Calculated properties

Calculations on the reaction CuI* + H* → Cu* + HI* on Al/Cu-terminated η2-CuAl(001) (axes b < c < a) with harmonic transition-state theory on r2SCAN+rVV10//rev-vdW-DF2 (remark: the same calculation in rev-vdW-DF2 missed its lab check on barriers; no saddle, and the path may rise further) yield a lg(kf/s⁻¹) at 200 °C, site-normalised, unit coverages of -11.4, a lg(kf/s⁻¹) at 300 °C, site-normalised, unit coverages of -7.2, a lg(kf/s⁻¹) at 400 °C, site-normalised, unit coverages of -4.2 and a 300 °C reverse rate constant per site at unit coverages, log10(k/s⁻¹) of 12.2.
Calculations on the reaction CoCp(CO)2* → CoCp(CO)* + CO* on Si-terminated CoSi2(111) precovered with 6.1 I per nm² (1.49 nm² of surface per periodic cell) with harmonic transition-state theory on rev-vdW-DF2 (remark: this method missed its lab check on clean surfaces' barriers; the layer rearranges into a higher form than its reference, and a lower one may exist; the search may have missed a lower arrangement of the layer; may be too fast, as any rise to the separated fragments isn't counted) yield a log10 of the forward rate constant in s⁻¹ at 200 °C of -4.2, a log10 of the forward rate constant in s⁻¹ at 300 °C of -1.8, a log10 of the forward rate constant in s⁻¹ at 400 °C of -0.2 and a common logarithm of the reaction probability per surface collision from the gas phase at 300 °C, layer blocking not included of -14.6.
Calculations on the reaction SiFN(CH3)2* → N(CH3)2* + SiF* on Si-terminated HfSi(210) (axes b < c < a) with harmonic transition-state theory on optB88-vdW//rev-vdW-DF2 (remark: the same calculation in rev-vdW-DF2 missed its lab check on barriers; the saddle has no imaginary mode on a rigid slab) yield a log10 of the forward rate constant in s⁻¹ at 200 °C of 3.0, a log10 of the forward rate constant in s⁻¹ at 300 °C of 5.0, a log10 of the forward rate constant in s⁻¹ at 400 °C of 6.4 and a 300 °C reverse rate constant per site at unit coverages, log10(k/s⁻¹) of 9.8.
With harmonic transition-state theory on rev-vdW-DF2, we obtain for the elementary step HI* → H* + I* on F/Ru(0001) (F precoverage 11.8 nm⁻²) (1.02 nm² of surface per periodic cell) (remark: this method missed its lab check on clean surfaces' barriers) a log10 of the forward rate constant in s⁻¹ at 200 °C of 7.6, a log10 of the forward rate constant in s⁻¹ at 300 °C of 8.6, a log10 of the forward rate constant in s⁻¹ at 400 °C of 9.3 and a 300 °C reverse rate constant per site at unit coverages, log10(k/s⁻¹) of 1.3.
Calculations on the reaction AlI3* + CuCl* → AlClI3* + Cu* on Al/Cu-terminated θ-CuAl2(101) with harmonic transition-state theory on rev-vdW-DF2 (remark: this method missed its lab check on barriers; the path's real top is probably higher; only an estimate, as no saddle converged; further bonds break past the saddle) yield a lg(kf/s⁻¹) at 200 °C, site-normalised, unit coverages of 7.5, a lg(kf/s⁻¹) at 300 °C, site-normalised, unit coverages of 8.3, a lg(kf/s⁻¹) at 400 °C, site-normalised, unit coverages of 8.8 and a 300 °C reverse rate constant per site at unit coverages, log10(k/s⁻¹) of 12.7.
With harmonic transition-state theory on optB88-vdW//rev-vdW-DF2, we obtain for the elementary step SiH₃N(CH₃)₂(ads) → SiH₂N(CH₃)₂(ads) + H(ads) on CsCl-structured RuSi(110) terminated by both Ru and Si, at a trimethylenemethane precoverage of 2.1 nm⁻² (0.97 nm² cell, tmm: trimethylenemethane) (remark: the same calculation in rev-vdW-DF2 missed its lab check on clean surfaces' barriers; an adsorbed state may be short-lived; it may split as it lands; may be too fast, as any rise to the separated fragments isn't counted) a log10 of the forward rate constant in s⁻¹ at 200 °C of 10.5, a log10 of the forward rate constant in s⁻¹ at 300 °C of 11.1 and a log10 of the forward rate constant in s⁻¹ at 400 °C of 11.4.
With harmonic transition-state theory on RPBE//rev-vdW-DF2, we obtain for the reaction SiH2Cl2* → SiHCl2* + H* on Si-terminated tetragonal WSi2(112) precovered with 4.8 CH3 per nm² (1.24 nm² cell) (remark: the surface itself rearranges; the saddle is mainly another motion than the bond's breaking; the reactant is unbound in this method, so this means little) a log10 of the forward rate constant in s⁻¹ at 200 °C of -7.7, a log10 of the forward rate constant in s⁻¹ at 300 °C of -4.3 and a log10 of the forward rate constant in s⁻¹ at 400 °C of -2.0.
Calculations on the elementary step Rh(acac)(CO)₂* → Rh(acac)(CO)* + CO* on the rhodium (111) surface predosed with 15.9 Zn per nm² (1.57 nm² cell, acac: acetylacetonate) with harmonic transition-state theory on r2SCAN+rVV10//rev-vdW-DF2 (remark: the same calculation in rev-vdW-DF2 missed its lab check on clean surfaces' barriers; the slab's lower magnetic state isn't used; may be too fast, as any rise to the separated fragments isn't counted) yield a log10 of the forward rate constant in s⁻¹ at 200 °C of 6.5, a log10 of the forward rate constant in s⁻¹ at 300 °C of 7.7, a log10 of the forward rate constant in s⁻¹ at 400 °C of 8.5 and a log10 of the reaction probability per incident gas molecule at 300 °C of -0.5.